amorphous SiOCN with 11 at.% H (Si40O40N18C10H14 model), reaction Si-C + HCl → Si-Cl + H-C of one molecule with one Si-C bond, at one 2.02 Å bond picked as typical, with the attacked Si bonded to 2 O and 2 C, and the leaving C to 4 Si at angles of 100°, 110° and 122° to the bond, with the molecule beside it, before it reacts by r2SCAN+rVV10 (remark: the glass is a bond-switching model) => r(Si_attacked–C_leaving) 2.00 Å, distance from the molecule-derived Cl to the attacked Si site 3.87 Å, interatomic distance between the reacting molecule's Cl and the migrating H 1.39 Å, distance between the leaving C and the transferred H 3.75 Å